First-principles data

compound & symmetry & functional & C33 [GPa] & C44 [GPa] & maximum zone-centre vibrational frequency of the computational cell [cm-1] & Voigt-Reuss-Hill Poisson ratio ν_VRH & longitudinal acoustic velocity (polycrystalline average) [km/s] & transverse elastic wave velocity in the polycrystal [km/s] \\
\hline
tetragonal MgRb₂GeO₄ & I4̄, tetragonal & optPBE-vdW & 59.23 & 28.02 & 754.7 & 0.311 & 4.752 & 2.490 \\